DFT results

| formula | system | method | remark | IE_v [eV] | adiabatic ionisation energy [eV] | electron affinity at the fixed neutral geometry [eV] | adiabatic electron affinity (EA_a) [eV] | vertical photodetachment energy of the anion [eV] |
|---|---|---|---|---|---|---|---|---|
| gaseous V(OMe)4 | name: tetramethoxovanadium | r2SCAN-D4//ωB97X-D3(BJ) | not checked against measurements | 6.92 | 6.39 | 0.09 | 0.81 | 1.38 |